Simulation summary

Mo(110) (clean) vs. a-TiO2 (4.1 OH nm⁻²), initial uptake of MoCl5 after the inhibitor butanal (100 Pa; a full layer wherever it stays), p_precursor = 10 Pa | transition-state theory on rev-vdW-DF2//r2SCAN+rVV10 (no better than guessing on published processes) (remark: this method missed its lab check on sticking probabilities; first steps on ideal surfaces, not a film's selectivity; one patch of a glass that a learned potential made; this approach missed its lab check on selectivity; uptake on Mo(110) is rough; uptake on TiO2 is rough) | log10 of the uptake rate on Mo(110) over that on TiO2 (250 °C): -6.2